| crystal | case | method | remark | result |
|---|---|---|---|---|
| clean (0001) facet of Ru | reaction HfCp(NMe2)3 → C11H22HfN3* + H* (by C-H scission; HfCp(NMe2)3 = (cyclopentadienyl)tris(dimethylamido)hafnium) at a full inhibitor layer of pyridine (bound by pyridine → pyridine*; 2.5 per nm²), A = 1.57 nm² per cell | optB88-vdW//r2SCAN+rVV10 | not checked against measurements; an unconfirmed saddle | transition-state energy (relative to the separated reactants) 0.08 eV; activation barrier (from the adsorbed state) 1.15 eV; shift of the transition-state energy by the inhibitor (inhibited less uninhibited surface, each at its best site) 2.25 eV |
| amorphous SiO2 with 4.1 OH per nm² | reaction [C4H7O2]* + Ru(tmm)(CO)3 → [C4H7O2]Ru(tmm)(CO)2* + CO (Ru(tmm)(CO)3 = tricarbonyl(trimethylenemethane)ruthenium) at a full inhibitor layer of butanoic acid (bound by nPrCOOH + OH* → C4H7O2* + H2O; 3.4 per nm²), 1.45 nm² cell | ωB97M-V//r2SCAN+rVV10 | not checked against measurements; an unconfirmed saddle; one patch of a glass that a learned potential made; the slab has a lower form | transition-state energy (relative to the separated reactants) 1.11 eV; activation barrier (from the adsorbed state) 1.86 eV |
| clean (110) facet of W | reaction [C5H7O2]* + Hf(MeCp)2Me(OMe) → Me* + [C5H7O2]Hf(MeCp)2(OMe)* (Hf(MeCp)2Me(OMe) = methoxo(methyl)bis(methylcyclopentadienyl)hafnium) at a full inhibitor layer of acetylacetone (enol) (bound by Hacac → C5H7O2* + ½ H2; 2.7 per nm²), A = 1.48 nm² per cell | rev-vdW-DF2//r2SCAN+rVV10 | not checked against measurements; an unconfirmed saddle | transition-state energy (relative to the separated reactants) 2.25 eV; activation barrier (from the adsorbed state) 2.93 eV |
| OH-terminated amorphous Al2O3 (7.2 OH nm⁻²) | reaction [C2H5S]* + MoCl5 → Cl* + [C2H5S]MoCl4 at a full inhibitor layer of ethanethiol (bound by EtSH + OH* → C2H5S* + H2O; 4.5 per nm²), A = 1.11 nm² per cell | HSE06-D3(BJ)//r2SCAN+rVV10 | not checked against measurements; from a constrained structure, not a true saddle; one patch of a glass that a learned potential made; the slab has a lower form | transition-state energy (relative to the separated reactants) -0.96 eV; activation barrier (from the adsorbed state) 0.35 eV |
| OH-terminated amorphous HfO2 (6.7 OH nm⁻²) | reaction O-[C5H13O2Si]* + Hf(NMe2)4 → O-Hf(NMe2)3* + [C5H13O2Si]NMe2* (Hf(NMe2)4 = tetrakis(dimethylamido)hafnium) at a full inhibitor layer of trimethoxy(propyl)silane (bound by Si(nPr)(OMe)3 + H* → SiC5H13O2* + CH4O; 2.5 per nm²), A = 1.19 nm² per cell | ωB97M-V//r2SCAN+rVV10 | not checked against measurements; from a constrained structure, not a true saddle; one patch of a glass that a learned potential made | transition-state energy (relative to the separated reactants) 2.30 eV; activation barrier (from the adsorbed state) 3.09 eV |
| amorphous Si3N4 surface with 4.3 NH2 nm⁻² and 4.3 NH nm⁻² | reaction [C2H2N3]* + Ru(tmm)(CO)3 → [C2H2N3]Ru(tmm)(CO)2* + CO (Ru(tmm)(CO)3 = tricarbonyl(trimethylenemethane)ruthenium) at a full inhibitor layer of 1,2,4-triazole (bound by triazole + NH2* → C2H2N3* + NH3; 3.4 per nm²), less one molecule per cell,, A = 1.16 nm² per cell | rev-vdW-DF2//r2SCAN+rVV10 | not checked against measurements; from a constrained structure, not a true saddle; its edge-sharing tetrahedra may be unusually reactive; one patch of a glass that a learned potential made; the slab has a lower form | transition-state energy (relative to the separated reactants) 0.36 eV; activation barrier (from the adsorbed state) 1.06 eV |